Calculated properties

According to revPBE+D3, MgCd2SeTe2 [P3m1] has a lowest optical phonon at the zone centre (negative if imaginary) of 17.54 cm⁻¹.
According to PET-OMat-S (machine-learned potential), intermetallic YNiPdAl3 [P6_3/mmc, no. 194] has a lowest optical phonon at the zone centre (negative if imaginary) of 80.74 cm⁻¹.